First-principles data

Formula; Symmetry; Functional; Remark; Enthalpy of mixing ΔH_mix from the P63/mmc end members WCo₃ and WPt₃ [meV per atom]
WCoPt2; Cmcm; LAK; doubtful: it includes the strain energy of another functional's geometry; -119.5